Computed values

compound, space group, case, method, remark, result
4H-SiC, P63mc, "V on Si's site, 4H polytype, quasi-cubic (k) Si site, charge +1, no free-carrier scattering, averaged over directions", PBEsol (partly with r²SCAN force constants) + T-matrix and Boltzmann transport, "the same calculation in r2SCAN missed its lab check on dopants that give free carriers; the defect's scattering is probably a little low; from a small supercell, whose images affect the defect strongly", 300 K lattice thermal conductivity at a defect density of 1E17 cm-3 425 W m⁻¹ K⁻¹; 300 K lattice thermal conductivity at a defect density of 1E18 cm-3 419 W m⁻¹ K⁻¹; lattice thermal conductivity at 300 K for a defect concentration of 1 × 10¹⁹ cm⁻³ 375 W m⁻¹ K⁻¹; phononic thermal conductivity at 300 K with 1 × 10²⁰ defects per cubic centimeter 235 W m⁻¹ K⁻¹; κL at 300 K with 1 × 10²¹ defects/cm³ 100 W m⁻¹ K⁻¹
amorphous In-Ga-O with In:Ga = 1:1, -, "Ga atom (bonded to 5 O at 1.84 to 2.06 Å), pristine, quenched model 2", r²SCAN with semicore states, such values missed their lab check; a learned potential made the glass, quadrupole interaction constant C_Q of the ⁷¹Ga nucleus 26.3 MHz
zincblende BN, -, Hf(B) center, DFT-HSE06, -, "closest hafnium–nitrogen distance, charge state +1 1.89 Å; displacement of Hf from the lattice site in charge state +1 0.03 Å; closest hafnium–nitrogen distance, charge state 0 1.87 Å; displacement of Hf from the lattice site in charge state 0 0.19 Å"
"monoclinic (P21/c) HfO2 with Y on 6.25% of the cation sites, Ce on 3.12% of the cation sites and compensating vacancies on 1.56% of the O sites", -, "stress-free, one quasi-random Hf29Y2CeO63 cell", r²SCAN+rVV10, -, "min(apc, bpc, cpc) 5.121 Å; intermediate pseudocubic lattice parameter 5.204 Å; pseudocubic long-axis length 5.279 Å"
interstitial oxygen in amorphous indium gallium zinc oxide (In:Ga:Zn = 2:3:1), -, "at a site where it rests at charge 0 as a peroxide ion, with O bonded to Ga at 1.94 Å, In at 2.25 Å, Ga at 2.29 Å, and O bonded to In at 2.21 Å, In at 2.35 Å, Fermi level at the conduction band minimum, against ½O2", HISS, "a learned potential made the glass; not checked against measurements, and a related check on crystals missed; one site in one model", formation energy of the defect in the 0 charge state 1.16 eV; formation energy of the defect in the -2 charge state -1.67 eV
gas-phase reaction AlCl3(CO) → AlCl3 + CO, -, -, a collision-limit estimate on CCSD(T)//PBE0-D3(BJ), not checked against measurements; at the collision or kT/h limit, log₁₀ of the upper-bound high-pressure-limit rate coefficient in s⁻¹ at 400 °C 13.1
"β-Si3N4(0001) with mixed OH/NH termination (6.0 and 6.0 groups per nm², respectively)", -, "reaction C3H9Si* + H2O → C3H10OSi + H* at a full inhibitor layer of (dimethylamino)trimethylsilane (bound by SiMe3(NMe2) + H* → SiC3H9* + C2H7N; 2.0 per nm²), A = 1.50 nm² per cell", optB88-vdW//r²SCAN+rVV10, r2SCAN+rVV10 missed its lab check on layers' densities and losses; the slab has a lower form, "reaction barrier from the adsorbed state 1.48 eV; ΔETS (vs. separated reactants) 1.10 eV; reaction energy from the separated reactants to the adsorbed products -0.26 eV; reaction energy including product desorption, relative to the separated reactants 0.72 eV; energy of desorption of the volatile product 0.98 eV"
CNb, Fm-3m, Mo hopping between interstitial positions, DFT-r2SCAN, -, QTAIM charge of Mo in the ground-state configuration 0.76 e; magnetic moment of the molybdenum atom in the minimum-energy configuration 0.0 μ_B; ground-state relaxation volume 25.6 Å³; shortest Mo–C interatomic distance in the most stable configuration 1.98 Å; shortest Mo–Nb interatomic distance in the most stable configuration 2.22 Å
an isolated pair of neutral Zn and Pd atoms, -, "lowest electronic state found, spin-unrestricted", scalar-relativistic r²SCAN, -, ⟨S²⟩ value at R = 2.2 Å 0.00
bixbyite In2O3, Ia-3, "Cr(In) center, charge +1, spin 1, on the In site with 6 O at a mean 2.19 Å, about C2 symmetry, nucleus: In with 6 O at 2.16 to 2.30 Å, 3.79 Å from the atom with the most spin, mean of 2 alike", r²SCAN on HSE06 geometries, the isotropic part lacks core polarization, "A_iso(¹¹⁵In) 13.3 MHz; axial component of the ¹¹⁵In hyperfine tensor, (A∥ − a_iso)/2 0.49 MHz"
non-crystalline In–Ga–Zn oxide with [In]:[Ga]:[Zn] = 1:2:1, -, "O atom (bonded to 2 Ga and 1 Zn at 1.84 to 1.98 Å), pristine, quenched model 3", r²SCAN with semicore states, such values missed their lab check; a learned potential made the glass, ¹⁷O quadrupolar coupling constant C_Q 5.05 MHz
"initially bare wurtzite ZnO(10-10), after replacing 8.9 O per nm² by S", -, 1.34 nm² cell, r²SCAN+rVV10, "a rebuilt layer, which a real surface needn't reach", "average Bader charge of added S bonded to 4 Zn, at least one of which lies more than 0.6 Å above it -0.97 e; average distance between added S and its bonded Zn neighbors (4 in all, at least one more than 0.6 Å above it) 2.359 Å"
SiFI(ads) → SiI(ads) + F(ads) on CoSi(100) with mixed Co/Si termination, -, -, r²SCAN+rVV10//rev-vdW-DF2, not checked against measurements; the slab's lower magnetic state isn't used, energy of reaction with all species adsorbed separately 0.22 eV
amorphous In-Ga oxide (In:Ga = 2:1), -, "Ga atom (bonded to 4 O; 3.96 Å from the defect) at an O vacancy holding one H (charge +1; as H on metal; the missing O was bonded to 3 In and 1 Ga; nearest metals In at 2.1 Å, Ga at 2.1 Å, In at 2.4 Å, In at 2.6 Å and In at 3.3 Å)", LAK on r²SCAN geometries, "such values missed their lab check; a learned potential made the glass; the sign means little, as η is near 1", quadrupole interaction constant C_Q of the ⁷¹Ga nucleus -11.4 MHz
amorphous In-Ga-Zn oxide (In:Ga:Zn = 1:4:1), -, "O atom (bonded to 1 In and 2 Ga; 3.35 Å from the defect) at an O vacancy (charge +2; the missing O was bonded to 1 In and 2 Ga; nearest metals Ga at 2.4 Å, In at 2.5 Å, Ga at 2.9 Å, Ga at 2.9 Å and Ga at 3.3 Å)", DFT-r2SCAN, "not checked against measurements; a learned potential made the glass; without the cell's charged background, about 0.2 eV higher per unit of positive charge; with the core hole its sign may differ", "O 1s binding energy shift without final-state effects, relative to the O average in the defect-free film 0.75 eV; initial-state O 1s core-level shift (CLS) from the same atom's binding energy in the pristine structure 0.56 eV"
ZrCd, P4/nmm, r2SCAN structure, r²SCAN with spin–orbit coupling, -, "product of bulk resistivity and electron mean free path for current along a, with constant mean free path 11.2 ×10⁻¹⁶ Ω m²; ρ₀λ product along c (constant mean free path approximation) 22.0 ×10⁻¹⁶ Ω m²; constant-mean-free-path ρλ (harmonic mean over the three principal axes) 13.4 ×10⁻¹⁶ Ω m²"
La in place of Hf paired with a vacancy of O at the 180° domain wall on (010) in polar orthorhombic (Pca21) Hf0.5Zr0.5O2, -, "with the tetragonal pattern reversed and the polar layers in register, which is locally Pbca, cations ordered in planes that alternate along c, charge +1, defect at (0, 0, 0) and (0.25, -0.25, -0.25) of the non-polar parent's cell, 3-fold O site, one defect per 53 Å² of wall, wall moving with oxygen crossing the cation plane", r²SCAN+rVV10, "not checked against measurements; the defect partly reverses its neighbours; the defect changes its form as the wall passes; a layer can be half reversed, so the wall's places are only nominal; a lower path may be missing; a lower form on the path isn't counted; a well on the path isn't counted; an upper bound; uncorrected for its images' field, which can attract the wall", "ΔE‡ of the domain-wall step through the defect, easier direction 1.271 eV; energy barrier for the domain wall to step through the defect in the harder direction 1.513 eV"
GaN(10-10) slab with a single H adsorbed on every top-layer N and a single NH2 on every top-layer Ga, -, "band of the antisymmetric N-H stretch of weakly hydrogen-bonded NH2 bonded to Ga (6 modes per cell), in-plane cell area of 1.0 nm²", r²SCAN+rVV10, -, avg. bond length (stretching bonds) 1.017 Å; Cartesian spring constant between the bonded atoms along the internuclear axis 40.3 eV/Å²
amorphous In-Zn-O with In:Zn = 1:3, -, "O atom (bonded to 3 In and 1 Zn; 3.42 Å from the defect) at an O vacancy holding one H (charge +1; as H on metal; the missing O was bonded to 2 In and 2 Zn; nearest metals Zn at 1.8 Å, In at 2.2 Å, In at 2.4 Å, Zn at 2.6 Å and Zn at 3.0 Å)", LAK on r²SCAN geometries, such values missed their lab check; a learned potential made the glass, ¹⁷O quadrupolar coupling constant C_Q 1.69 MHz
alpha-quartz SiO2, P3221, "As on O's site, in its lowest form at each charge", DFT-HSE06, the supercell may bias an open shell's anisotropy; not checked against measurements, "formation energy sensitivity to equibiaxial tensile strain in the (001) plane for the defect with charge 0, ∂E_form/∂ε -118 meV/%; rate of change of the formation energy with uniaxial-stress tensile strain along [100], q = 0, lowest value over orientations -98 meV/%; strain sensitivity of the defect formation energy under [100] uniaxial tensile stress, signed maximum over orientations (q = 0) -34 meV/%"
a Ga vacancy with added 2 H near the interface of amorphous SiO2 on amorphous InGaZnO4 (model 2), -, 2.4 Å into the amorphous InGaZnO4 from interface 1, DFT-HSE06, one site in one model; the defect moves or rebonds away from this site; includes a wider rearrangement of the stack; not checked against measurements, "EB (bound if positive) relative to 2 separate interstitial H atoms at 5.0 Å in a-InGaZnO4, for EF = E_CBM(a-InGaZnO4) 2.49 eV"
antipolar orthorhombic (Pbca) ZrO2 co-doped with 12.5 cat.% Sc and 12.5 cat.% Nb, -, "fully relaxed Zr24Sc4Nb4O64 supercell, one special quasi-random structure", HSE06 on r²SCAN+rVV10 geometries, not checked against measurements, "highest occupied level relative to that of the polar Pca2_1 phase, aligned at the anions -0.09 eV; conduction-band offset relative to the polar Pca21 phase (anion-aligned) -0.12 eV"
"GaN:Ca (rock salt, 12.5 cation% Ca, 4.17% of N sites vacant for charge compensation)", -, "fully relaxed Ga42Ca6N46 supercell, one special quasi-random structure", r²SCAN+rVV10, -, effective coordination number around Ga 4.3; average bond distance of Ga to its bonded neighbors 2.020 Å; effective coordination number around Ca 5.8; average bond distance of Ca to its bonded neighbors 2.417 Å; effective coordination number around N 4.2; average bond distance of N to its bonded neighbors 2.033 Å
perovskite (SrTiO3)_8 containing 4 substitutional Ba at Sr positions, -, "one quasi-random cell, (001) film clamped to the lattice of LaNiO3, space group P42mc, pseudocubic axes a ≤ b, single domain at 0 K and fixed strain", DFT-PBEsol, "the same calculation in r2SCAN+rVV10 missed its lab check; functionals give different forms of the perovskite cell; for one orientation of the dopants; the cell is polar, so this may be a frozen ferroelectric's response; omits the quantum motion that keeps real SrTiO3 non-polar", cross-plane relative permittivity εr from the D–E chord between ±1 MV/cm 18.6; out-of-plane ΔP at 1 MV/cm (stiffer polarity) 1.54 μC/cm2; energy-storage density W at 1 MV/cm normal to the film in the stiffer sense 0.77 J/cm³